Computed values

DFT-r2SCAN run on La17FeSn6O36 in P1 (remark: the magnetic order is undecided) finished: maximum local moment m_max = 3.64 μB, saturation magnetic polarisation J_s = 0.06 T, E(lowest non-FM order) − E(FM) = 0.0 meV per magnetic atom
r2SCAN+U run on manganostibite (Mn7SbO8(AsO4)) (remark: the magnetic order is undecided) finished: maximum local moment m_max = 4.22 μB, saturation magnetic polarisation J_s = 0.23 T, E(lowest non-FM order) − E(FM) = -42 meV per magnetic atom
DFT-r2SCAN run on Cu3InO6 in Cmmm, #65 finished: maximum local moment m_max = 0.92 μB, saturation magnetic polarisation J_s = 0.00 T, E(lowest non-FM order) − E(FM) = -49 meV per magnetic atom
DFT-r2SCAN run on Gd4Te7 in P-4m2 (remark: the magnetic order is undecided) finished: maximum local moment m_max = 7.06 μB, saturation magnetic polarisation J_s = 0.96 T, absolute value of the spin polarization at E_F = 8 %, E(lowest non-FM order) − E(FM) = 1 meV per magnetic atom
DFT-r2SCAN run on SrSm2FeSe5 in I4/mcm (remark: 4f moments left out; the magnetic order is undecided) finished: maximum local moment m_max = 3.27 μB, saturation magnetic polarisation J_s = 0.21 T, absolute value of the spin polarization at E_F = 100 %, E(lowest non-FM order) − E(FM) = -4 meV per magnetic atom
DFT-r2SCAN run on EuAuHg2 in Cmcm, #63 (remark: the magnetic order is undecided) finished: maximum local moment m_max = 6.81 μB, saturation magnetic polarisation J_s = 0.00 T, absolute value of the spin polarization at E_F = 0.00 %, E(lowest non-FM order) − E(FM) = -2 meV per magnetic atom
DFT-r2SCAN run on Pm2Eu in I4/mmm, #139 (remark: 4f moments left out) finished: maximum local moment m_max = 7.27 μB, saturation magnetic polarisation J_s = 0.77 T, absolute value of the spin polarization at E_F = 54 %, E(lowest non-FM order) − E(FM) = 66 meV per magnetic atom
DFT-r2SCAN run on Fe5CoGa6 in Cmmm finished: maximum local moment m_max = 2.63 μB, saturation magnetic polarisation J_s = 0.09 T, absolute value of the spin polarization at E_F = 26 %, E(lowest non-FM order) − E(FM) = -125 meV per magnetic atom